DFT results

| Compound | Symmetry | Method | Remark | Formation energy [eV/atom] |
|---|---|---|---|---|
| Au3InGaSb | P21/m | r2SCAN | - | -0.14 |
| Ti2Pt2GeSi | R3m | PET-OMAD-S (machine-learned potential) | - | -0.94 |
| Ru6Al5P | Immm | HSE06 | doubtful: it includes the strain energy of another functional's geometry | -0.86 |
| MgMnBi2S4Br2 | C2/m | PET-OMat-S (machine-learned potential) | not the ground state | -0.79 |
| Hf4AuC2P | P-6m2 | PBEsol | - | -0.96 |
| Ba2SiTeS3 | Cc | PET-OMat-S (machine-learned potential) | - | -1.46 |
| ReCr2O6 | P42/mnm | r2SCAN | - | -2.13 |
| U3Pd2PtIn3 | P-6 | HSE06 | doubtful: it includes the strain energy of another functional's geometry | -0.82 |